First-principles data

1. ScTeBr [C2/m]: HSE06+D3(BJ) frequency of the lowest Γ-point optical mode (negative values denote imaginary frequencies) 30.19 cm^-1
2. Ti3MoCN [Amm2]: PBEsol formation enthalpy -0.92 eV per atom
3. Zr2CoSi2 [C2/m]: r2SCAN electronic DOS in a window of about ±0.2 eV centered on the Fermi energy 0.669 states/eV per atom
4. WSi [P2_13]: r2SCAN Poisson's ratio (Voigt–Reuss–Hill average) 0.252, longitudinal wave speed cL in a polycrystal 6.039 km/s, transverse wave speed cT in a polycrystalline solid 3.477 km/s, elastic Debye temperature θD 472.8 K
5. MgCd2ZnO4 [Amm2]: LDA V/N 13.4 Å^3/atom
6. ordered MgSe0.25Te0.75 [Cmmm]: HSE06 computed smallest direct gap 1.065 eV
7. Ga3Mg6Si2Ge [C2], ε_biax = -2.4% in the (001) plane: HSE06 V/N 19.0 Å^3/atom
8. Cu3Au-type Ir3Hf: mBEEF electronic DOS in a window of about ±0.2 eV centered on the Fermi energy 0.635 states/eV per atom, mean Fermi speed 5.278 10⁵ m/s
9. NiRu2Hf3 [P4/mmm]: PET-OMat-S (machine-learned potential) formation enthalpy -0.65 eV per atom
10. VMoSSe3 [P3m1], on the lattice of TaMoSSe3: rVV10 (remark: without LO-TO splitting) highest-frequency Γ mode without LO–TO splitting 392 cm^-1
11. ordered W2Si0.25Ge0.75 [P422]: MACE-MPA-0 (machine-learned potential) (remark: without LO-TO splitting) highest-frequency Γ mode without LO–TO splitting 287 cm^-1
12. Hf2TaNbC4 [I4/mmm]: HSE06 computed energy band gap 0.00 eV
13. B4P3Sb [P3m1], uniaxially strained by +0.5% along [1-100]: BEEF-vdW (remark: without LO-TO splitting) highest-frequency Γ mode without LO–TO splitting 786 cm^-1
14. PbSn2C [I-42d]: HSE06 formation enthalpy 0.72 eV per atom
15. ordered ScBr0.5Cl2.5 [P1]: r2SCAN (remark: doubtful: it includes the strain energy of another functional's geometry) ΔH_mix relative to ScBr3 (R-3) and ScCl3 (R-3) 1.462 meV per atom
16. TaNbCo3Cu [R3m], -1.5% biaxial strain in the (0001) plane: r2SCAN unit-cell parameter a 4.717 angstrom, c-axis length 11.57 angstrom, density ρ 11.48 g cm⁻³, average nearest-neighbor distance 2.490 angstrom, minimum distance from Nb to its nearest neighbors 2.763 angstrom, distance from Nb to its farthest first-shell neighbor 2.891 angstrom
17. Si3C [Pmn2_1], ε_biax = -1% in the (100) plane: PBEsol (remark: doubtful) EPC constant λ 0.283, electronic mean free path at T = 300 K 12.04 nm
18. MgCa2F6 [I4/mmm]: HSE06 computed smallest direct gap 8.784 eV
19. tetragonal silver indium selenide, uniaxially strained by -4.5% along [110]: LDA total energy per atom referenced to zero strain 7.720 meV per atom, uniaxial tensile stress (negative in compression) -1.984 GPa
20. BaSrIr4Ge4 [Cmmm], on the lattice of SrCaIr4Ge4: PBEsol average nearest-neighbor distance 2.597 angstrom, average distance from the Ba site to its 16 nearest neighbors 3.292 angstrom
21. Mg3SnSeTe3 [Pmm2]: optB88-vdW (remark: without LO-TO splitting) highest-frequency Γ mode without LO–TO splitting 271 cm^-1
22. ZnAuZr2 [Cmmm]: PBEsol (remark: without LO-TO splitting) highest-frequency Γ mode without LO–TO splitting 226 cm^-1
23. UAg2O4 [I4/mmm]: HISS+SOC computed energy band gap 3.31 eV
24. GaTa2Ge [R3m]: TM electronic DOS in a window of about ±0.2 eV centered on the Fermi energy 0.593 states/eV per atom, mean Fermi speed 5.155 10⁵ m/s
25. InAl2As3 [Pmn21]: LDA hole eff. mass (directional harmonic avg.) 0.332 m_e
26. Ga4Ta3HfSb4 [I4mm]: HISS V/N 19.2 Å^3/atom
27. Y2NiIn [P4/mmm]: MACE-MPA-0 (machine-learned potential) VRH shear modulus G 30.64 GPa, polycrystalline Young's modulus (Hill) 79.26 GPa, stiffness matrix element C11 103.1 GPa, stiffness matrix element C12 38.46 GPa, stiffness matrix element C13 50.50 GPa, stiffness matrix element C33 90.19 GPa
28. GeSi2 [I-4m2], ε_biax = -2% in the (001) plane: Tersoff (force field) total energy per atom referenced to zero strain 7.952 meV per atom, avg. in-plane stress (+ = tension) -3.093 GPa
29. K2GeClBr3 [Immm]: r2SCAN (remark: without LO-TO splitting) highest-frequency Γ mode without LO–TO splitting 131 cm^-1
30. PtCo2Mn [P4/mmm]: HISS electronic DOS in a window of about ±0.2 eV centered on the Fermi energy 0.266 states/eV per atom, DOS spin polarization near EF -45.70 %, stiffness matrix element C11 141.9 GPa, stiffness matrix element C12 239.8 GPa, stiffness matrix element C13 171.0 GPa, stiffness matrix element C33 201.7 GPa
31. TiTaSi4 [C2/m]: HSE06 V/N 14.3 Å^3/atom
32. Pr2LiO3H [Immm]: PBEsol+SOC electronic DOS in a window of about ±0.2 eV centered on the Fermi energy 2.046 states/eV per atom, highest spin magnetic moment among all atomic sites 1.828 μB, highest atom-resolved orbital moment mL in absolute value 1.665 μB